Computed values

We ran r2SCAN meta-GGA on an In atom (bonded to 5 O; 3.06 Å from the defect) at interstitial H (charge -1; as H on metal; nearest metals In at 1.8 Å, Ga at 2.8 Å, In at 3.1 Å, In at 3.1 Å and Zn at 3.2 Å) in low-density non-crystalline InGaZnO4 (mass density 4.75 g/cm³) (remark: not checked against measurements; a learned potential made the glass; usually not the lowest form at this charge; without the cell's charged background, about 0.2 eV higher per unit of positive charge; with the core hole its sign may differ) and found that its initial-state In 1s binding-energy shift (relative to its element's mean in the defect-free film) is 0.46 eV and its initial-state In 1s binding-energy shift (relative to the same atom without the defect) is -0.11 eV.